At the DFT-r2SCAN level, tetragonal CaAu2Si2 in I4/mmm, no. 139 shows a bare Drude plasma energy of 5.72 eV, a minimum principal-axis bare plasma energy ħω_p,min of 5.48 eV, a lowest plasmon energy ħω_pl of 14.41 eV, a solar absorptivity of the opaque material of 44 %, a visible transmittance T_vis at a film thickness of 10 nm of 35 % and a spectral width of the hyperbolic regime of 0.00 eV.
At the DFT-r2SCAN level, Ti5Fe4In in P4/mmm shows a bare Drude plasma energy of 4.03 eV, a minimum principal-axis bare plasma energy ħω_p,min of 3.03 eV, a lowest plasmon energy ħω_pl of 14.68 eV, a solar absorptivity of the opaque material of 44 %, a visible transmittance T_vis at a film thickness of 10 nm of 23 % and a spectral width of the hyperbolic regime of 0.00 eV.